| formula | space group | system | method | E_f [eV] |
|---|---|---|---|---|
| cubic Na3TeH | Pm-3m | neutral missing Te atom (v_{Te}), 40-atom supercell, elemental reference states | r²SCAN+rVV10 | 4.6 |